Calculated properties

crystal  symmetry  system  functional  ionization potential [eV]
CaO₂  -  thin film exposing the (001) face, about 14 Å thick  DFT-r2SCAN  4.1
SnSeS  -  2D slab  HSE06@PBE  6.7
Hf₂TiS₂Se₄  No. 12  2D slab, 2 layers  HSE06+D3  6.0
BaAuSbTe3  P21/m  (010) surface, 8.9 Å film  vdW-DF2  4.7